DFT results

| Compound | Space group | Case | Method | Remark | Result |
|---|---|---|---|---|---|
| hexagonal WNbTa2S8 | P-6m2, #187 | neutral H in an interstitial position (H_i), 36 atoms per supercell | mBEEF | - | electronic density of states near the Fermi level (within about 0.4 eV) 0.420 states/eV per atom |
| tetragonal Pd3NbZr4 | P4/mmm, #123 | (110) surface plane, 4.8-Å-thick slab | DFT (r2SCAN) | - | average nearest-neighbor distance ⟨d_NN⟩ 2.676 Å; extent of the slab's atomic coordinates along the surface normal 2.581 Å; min. internuclear distance 2.650 Å |
| monoclinic Zn2CdMg3Se6 | Cm, #8 | neutral Mg vacancy (V_Mg) (site 2 of 3), 36 atoms per supercell | PBEsol+D3(BJ) | doubtful: the moment doesn't fit the electron count, so bands are partly filled on this k-mesh | net spin magnetisation per cell 1.63 μB; largest on-site spin moment 0.224 μB |
| Sr3Ti2RuO9 | Cmmm | V substituting for Ti, 1 in 4 | DFT (r2SCAN) | doubtful | lattice parameter along the a axis 5.504 Å; lattice constant b 16.52 Å; lattice constant c 3.914 Å; doped-site bond distance d_avg, averaged over the 6 nearest neighbours 1.908 Å; change in cell volume per atom -1.033 % |
| tetragonal Sn2InMg7 | I4/mmm, #139 | (100) surface plane, 9.6-Å-thick slab | r2SCAN+D3(BJ) | - | surface formation energy 0.77 J/m² |
| tetragonal GaZnAg | I4mm, #107 | substitutional In impurity at the Zn site (In_Zn), 1 out of 9 | DFT (LDA) | - | electronic density of states near the Fermi level (within about 0.4 eV) 0.250 states/eV per atom |
| CsTl2NbTe4 | I-42m | (100) surface, 20.5 Å film | MACE-MPA-0 (machine-learned potential) | - | surface formation energy 0.11 J/m² |
| tetragonal InSc2N3 | P4/nmm, #129 | (100) surface plane, 9.6-Å-thick slab | WC | - | computed energy band gap 0.00 eV |